Crystal & Theory & Remark & Result \\
\hline
Zn adatom on Mo(100) & transition-state theory on PBEsol & the same calculation in r2SCAN+rVV10 missed its lab check on barriers & hop frequency per pathway in the second easiest direction at 25 °C 0.00012 s⁻¹; hop frequency per pathway in the second easiest direction at 100 °C 0.27 s⁻¹; hop frequency per pathway in the second easiest direction at 250 °C 1800 s⁻¹; hop frequency per pathway in the second easiest direction at 400 °C 240000 s⁻¹ \\
the gas-phase dissociation Ru(allyl)Br(CO) → RuBr(CO) + allyl & CCSD(T)//ωB97X-D3(BJ) & not checked against measurements; a large triples correction; a ground state's spin is unsure & bond dissociation energy at 0 K 3.50 eV \\